DFT results

Within r2SCAN molecular dynamics, the recoil ejection of HfF2 from the surface of HfO₂(1̄11) (monoclinic), bare then modified, O ⟶ 2 F at 0.8 nm⁻² (E_kick = 21.24 eV away from the surface along its normal, on HfF₂ as a whole incl. bridging ligands, single run, 5 Hf-O and 3 F-Hf anchoring bonds, Hf 1.23 Å below the topmost atom, 1.31 nm² cell, 0 K, fragment tracked as kicked atoms with attached ligands, dissociated ones removed) is found to have a magnetization inside the outgoing fragment's atomic spheres at 129.7 fs of 0.00 μ_B, a magnetization inside the outgoing fragment's atomic spheres at 171.08 fs of 0.00 μ_B and a magnetization inside the outgoing fragment's atomic spheres at 222.78 fs of 0.00 μ_B.
An O atom (bonded to 2 In and 2 Zn; 3.05 Å from the defect) at an O vacancy holding one H (charge +1; as H on metal; the missing O was bonded to 1 In and 2 Zn; nearest metals Zn at 1.8 Å, In at 2.1 Å, Zn at 2.4 Å, Zn at 3.4 Å and Zn at 3.5 Å) in In-Zn-O in the amorphous phase (In:Zn at. ratio 1:1) was studied in HSE06 on r2SCAN geometries (remark: such values missed their lab check; a learned potential made the glass; the structure isn't a minimum in HSE06), where its ¹⁷O quadrupolar coupling constant C_Q equals 1.67 MHz.
The reaction O-Ta(NMe2)4* + O → O-Ta(NMe2)3(NMeCH2)* + OH (hydrogen abstraction by a radical; following O-H* + Ta(NMe2)5 → O-Ta(NMe2)4* + HNMe2; the grafted Ta is bonded to one O of the surface) on α-cristobalite SiO2(101) with 4.9 single silanols per nm² (1.63 nm² cell) was studied in ωB97M-V//r2SCAN+rVV10 (remark: not checked against measurements), where its reaction energy at the most stable site found, from separated reactants to separated products equals -0.46 eV.
Within RPBE ΔSCF on r2SCAN+rVV10 geometries, a C atom (in C4CrO4; bonded to O and Cr, and to 2 Rh of the surface) of reacted Cr(CO)6 (split into C4CrO4 (on Rh) and 2 × CO (on Rh)) on adsorbate-free Rh (111) facet (surface coverage 1.01 nm⁻²) (remark: not checked against measurements; other products may be lower) is found to have a C 1s BE shift (adsorbate-free surface WF added, ref. C bound to O and Cr in Cr(CO)₆ gas) of -3.15 eV.